First-principles data

With WC, we obtain for a (100) film of Sc3SiN (about 9 Å thick (on the ordered crystal's own axes), with In for the outermost Sc) a density of states within about 0.2 eV of the Fermi level of 0.526 states/eV per atom.

With PET-MAD-S 1.6 (machine-learned potential), we obtain for YH2Cl (space group P6/mmm) a lowest optical phonon at the zone centre (negative if imaginary) of -102.8 cm⁻¹.

Calculations on Cd4SnS5 (space group I4/mmm) with GGA-PBEsol yield a density of states within about 0.4 eV of the Fermi level of 0.122 states/eV per atom.

Calculations on a Hf_{Ti} center (14-fold site) in Ti10Sn7 (space group P-31m) (substitution level 1/20) with TM yield a density of states within about 0.4 eV of the Fermi level of 0.869 states/eV per atom.

Calculations on a neutral V_{Ge} center (site 2 of 2) in Si4C3Ge (space group Pm) (32-atom supercell, elemental reference states) with DFT-LDA (remark: doubtful: it includes the strain energy of another functional's geometry) yield a formation energy of 0.36 eV.

With r2SCAN meta-GGA, we obtain for KCuS (space group Pnma) an electron effective mass of 0.52 electron masses.

Calculations on K2In2I5Br (space group P1) with PET-OMAD-S+D3(BJ) (machine-learned potential) yield a formation energy of -1.18 eV per atom.

Calculations on the (0001) surface of TaSn2 (space group P6422) (12.3 Å film) with r2SCAN+SOC yield a work function of 4.26 eV.

Calculations on Ga4N3As(010) (space group Cm) (5.0-Å-thick slab) with HSE06 hybrid DFT yield a calculated band gap of 1.83 eV.

With GGA-PBEsol, we obtain for ScRhPtSn (space group I-4m2) a bulk modulus of 172 GPa.

With r2SCAN meta-GGA, we obtain for a Na_{Li} center in Rb2LiCdF6 (space group Fm-3m) (substitution level 1/4) a density of states within about 0.4 eV of the Fermi level of 0.525 states/eV per atom.

Calculations on epsilon-molybdenum(VI) oxide with DD-r2SCANH yield a calculated widest gap near the Fermi level of 3.855 eV and a calculated gap between filled and empty levels of 3.855 eV. In the lab, MoO3 (Pnma) shows a band gap of 2.9 eV (direct).